{"formula": "one-electron reduction of [CeF₄(H₂O)₄] in water, yielding [CeF₄(H₂O)₃]⁻ plus free H₂O", "xc": "PBE0-D3(BJ)/SMD//B3LYP-D4 with no outer waters and a literature proton hydration energy", "remark": "the same calculation in ωB97M-V/SMD missed its lab check; the method's mean absolute error on like measurements is 0.38 V", "E° vs SHE [V]": 0.56}
{"formula": "aqueous reduction reaction [Cu(NH₃)₂(H₂O)₄]³⁺ + e⁻ ⟶ [Cu(NH₃)₂(H₂O)₄]²⁺", "xc": "ωB97M-V/SMD//B3LYP-D4 with 12 explicit outer waters", "remark": "the method's mean absolute error on like measurements is 0.19 V", "E° vs SHE [V]": 2.58}
{"formula": "aqueous half-reaction [VO2F2]⁻ + H2O + e⁻ ⇌ [VOF2(OH)2]²⁻", "xc": "r2SCAN-D4/SMD//B3LYP-D4 with 12 explicit outer waters", "remark": "the method's mean absolute error on like measurements is 0.30 V", "E° vs SHE [V]": -0.02}
{"formula": "the aqueous half-reaction [TeO2F(OH)3]²⁻ + 2 H⁺ + 2 e⁻ ⇌ [TeO2F(OH)]²⁻ + 2 H2O", "xc": "LC-ωPBE-D3(BJ)/SMD//B3LYP-D4 with no outer waters", "remark": "the same calculation in ωB97M-V/SMD missed its lab check; the method's mean absolute error on like measurements is 0.44 V", "E° vs SHE [V]": 0.96}
{"formula": "aqueous [TiCl(OH)₄]⁻ + e⁻ = [TiCl(OH)₄]²⁻", "xc": "LC-ωPBE-D3(BJ)/SMD//B3LYP-D4 with no outer waters and a literature proton hydration energy", "remark": "the same calculation in ωB97M-V/SMD missed its lab check; the method's mean absolute error on like measurements is 0.44 V", "E° vs SHE [V]": -1.21}
{"formula": "the aqueous half-reaction [CeF3(H2O)5]⁺ + e⁻ ⇌ [CeF3(H2O)4] + H2O", "xc": "r2SCAN-D4/SMD//B3LYP-D4 with 12 explicit outer waters", "remark": "the method's mean absolute error on like measurements is 0.30 V; Ce's f orbital was held fixed, which can move it by several kJ/mol", "E° vs SHE [V]": 0.37}
{"formula": "the aqueous half-reaction [TiOCl3(OH)]²⁻ + H2O + H⁺ + e⁻ ⇌ [TiCl3(OH)2(H2O)]²⁻", "xc": "ωB97M-V/SMD//B3LYP-D4 with no outer waters", "remark": "this method missed its lab check; the method's mean absolute error on like measurements is 0.49 V", "E° vs SHE [V]": -0.18}
{"formula": "[VF₅(OH)]⁻ + H⁺ + e⁻ ⇌ [VF₅(H₂O)]⁻ couple in water", "xc": "ωB97M-V/SMD//B3LYP-D4 with no outer waters", "remark": "this method missed its lab check; the method's mean absolute error on like measurements is 0.49 V", "E° vs SHE [V]": 2.12}